First-principles data

Pt2RbS3 in R-3m was studied in r²SCAN, where its low-frequency dielectric constant equals 10.1.
Within anisotropic Eliashberg theory in PBEsol, Mg5Sc3 in Im-3m is found to have an anisotropic Eliashberg Tc of 0.0 K.
Within PBEsol, Reuss's bound at 300 K, GaGe2Tm2 in P4/mbm is found to have a bulk modulus in the Reuss approximation at 300 K calculated with the PBEsol functional of 75 GPa.
Within PBE, Li4NiSi2Zn in P-4m2 is found to have a net magnetic moment μ of 0.00 μB per atom.